| formula | space group | method | theoretical electronic band gap [eV] |
|---|---|---|---|
| orthorhombic TaPd2Se4 | Pnnm | r2SCAN+rVV10 | 0.0 |
| triclinic Cu2Hg2O5 | P-1 | r2SCAN+rVV10 | 0.5 |